With r²SCAN, we obtain for the (10-1) surface of Bi2O2(SO3) (space group P1) a specific surface energy of 0.4 J/m^2.

With r²SCAN, we obtain for the (100) surface of fresnoite (Ba2TiSi2O8) a specific surface energy of 1.1 J/m^2.

With HSE, we obtain for Ag16Ge7O20(CO4) (space group P1) a density of 6.37 g/cm3 and an energy above the convex hull of competing phases of 41 meV/atom.

Calculations on the (001) surface of LaPt2Al2 (space group P4/nmm) with r²SCAN yield a specific surface energy of 1.4 J/m^2.

With HSE06 (on a learned potential's structures, which DFT didn't relax again where its forces were small, with any size correction from that potential's own relaxations, and in HSE06's lattice), we obtain for BaZrN2 (space group P4/nmm) an E_m (Cu_i, lowest-barrier path, HSE06) of 1.181 eV.

Calculations on the (100) surface of Mn4Fe3Al (space group Pmmm) with r²SCAN yield a specific surface energy of 1.9 J/m^2.

Calculations on NaTbCdTe3 (space group Cmcm) with r2SCAN+rVV10 (remark: 4f levels left out) yield a calculated E_g of 1.7 eV.

With HSE, we obtain for ZnInAsSe (space group I212121) a calculated E_g of 1.1 eV.

With r²SCAN, we obtain for CeScSi (space group I4/mmm) a magnetic moment of 0.7 μB per atom.

Calculations on In2V2O7 (space group Fd-3m) with r2SCAN+U yield an average volume per atom of 11 Å3/atom.

With HSE, we obtain for Sr3GdRhO6 (space group R-3c) a calculated E_g of 3.9 eV.

Calculations on CaNdTe2 (space group P4/nmm) with r2SCAN+rVV10 yield an incompressibility of 52 GPa.

Calculations on GeSi2Se6 (space group C2/c) with r2SCAN+rVV10 yield a density of 4.28 g/cm3, an energy above the convex hull of competing phases of 54 meV/atom and an E_coh per atom of 3.70 eV per atom.

With r²SCAN, we obtain for In2Ga4O9 (space group P-3c1) a density of 6.77 g/cm3, an energy above the convex hull of competing phases of 49 meV/atom and an E_coh per atom of 4.71 eV per atom.

Calculations on CoS (space group F-43m) with r²SCAN yield a density of 4.27 g/cm3 and an E_coh per atom of 4.35 eV per atom. In the lab, CoS (P63/mmc) shows a cohesive energy of 805 kJ/mol (heats of formation). In the lab, CoS (phase not stated) shows a density of 5.45 g/cm³ (described as amorphous powder).

With HSE, we obtain for Ruddlesden-Popper Sr2TiO4 (remark: or more) a largest principal electron effective mass (HSE06) of 50 m0.